baddeleyite (ZrO2), scandium substitutional on zirconium paired with a magnesium substitutional on zirconium (Sc_Zr–Mg_Zr) by DFT-HSE06 → transition level above valence band (-1/-3) 1.63 eV, transition level below conduction band (-1/-3) 3.58 eV
Cu4Ge(1 1 0) surface in I4/m, top layer Ge, then Cu and, on the other side, top layer Cu, then Cu and Cu by DFT-r2SCAN → mean surface energy 1.46 J/m², mean tensile surface stress averaged over directions 2.0 N/m
CuAu-I ordered InGaAs2 in P-4m2, In vacancy, an ordered alloy by DFT-r2SCAN (remark: v_In can rearrange into a lower defect) → transition level above valence band (-1/-2) 0.32 eV
EuAu2Si2(0 0 1) surface in I4/mmm, top layer half a layer of Eu, then Si by DFT-r2SCAN → work function 2.80 eV
TiW3(1 1 1) surface in Fm-3m, top layer half a layer of Ti, then W by DFT-r2SCAN → surface energy 3.32 J/m²
orthorhombic TiNiSi, dilute boron substitutional on silicon (B_Si) by DFT-r2SCAN (remark: with a chemical potential of -1.8 eV for the replaced atom) → heat of solution from its element -0.79 eV
Mn3WO6 in R-3 by r²SCAN+U → net moment 0.50 μB per atom
SrMg3TiN4 in I4_1/a, lithium substitutional on magnesium (Li_Mg), 16f (0.02, 0.41, 0.56) by r²SCAN with HSE06 band edges (remark: further charges may be stable) → transition level above valence band (0/-1) 0.52 eV, transition level below conduction band (0/-1) 3.08 eV
beta-Ga2O3, hydrogen in an interstitial position paired with a chlorine substitutional on oxygen (H_i–Cl_O) by DFT-HSE06 → net spin moment (charge +2) 0 μB, net spin moment (charge 0) 0 μB
α-Al2O3 in R-3c, C on Al's site next to Ga on Al's site by DFT-HSE06 (remark: C_Al–Ga_Al(-5) can rearrange into a lower defect; C_Al–Ga_Al(-5) has rearranged away from the named sites; the host may rearrange around C_Al–Ga_Al(-5); some electrons of C_Al–Ga_Al(-5) may be the host's own; C_Al–Ga_Al(-5) may not be converged; shallow levels aren't counted) → lowest stable charge -5 e
ordered La3PSe1.5S0.5(1 0 0) surface in C2/m, top layer La2PSe, then La2PSe by r²SCAN+rVV10 → work function 2.67 eV
h-BN in P63/mmc, C on B's site next to interstitial H by DFT-r2SCAN → transition level above valence band (+2/0) 0.80 eV